r2SCAN molecular dynamics predicts that the recoil ejection of F from the surface of Si(111), with one H on each top Si atom, then modified (H replaced by F: 0.9 per nm²) (kick along the outward normal to the F atom, which has 1 F-Si bond to the surface and is outermost, 1.15 nm² cell at 0 K) (remark: this method missed its lab check on differences between elements' cohesive energies) has a critical recoil energy of 6.50 eV and a threshold recoil energy as a multiple of the removal energy without relaxation of 1.12.